Simulation summary

GW (G₀W₀@PBE) predicts that trigonal KGaAsH in #156 has a computed band gap of 1.72 eV.
HSE06 hybrid DFT gives tetragonal GaAl2P3 in #119 a computed band gap of 2.29 eV.
HSE06 hybrid DFT predicts that trigonal CdZn5Se3Te3 in #156 has a computed band gap of 1.00 eV.
ωB97X predicts that monoclinic lead niobate (PbNb2O6) in #12 has a computed band gap of 8.70 eV.
HSE06 hybrid DFT gives CdAg5 in P4/mmm a computed band gap of 0.00 eV.
HISS predicts that trigonal ordered Hf0.5Ti0.5N in #164 has a computed band gap of 0.00 eV.
r2SCAN meta-GGA gives rhombohedral SrBi2In2O7 in #155 a computed band gap of 3.29 eV.
HSE06 hybrid DFT gives half-Heusler TiPtGe in F-43m (-1.5% biaxial strain in the (110) plane) a computed band gap of 1.56 eV.